Simulation summary

Calculations on monoclinic InLiS in C2/m, no. 12 with DFT-PBE (remark: doubtful: it includes the strain energy of another functional's geometry) yield an E_f of -0.57 eV per atom. With DFT (r2SCAN), we obtain for monoclinic In4Te5O in Cm, no. 8 an E_f of -0.56 eV per atom.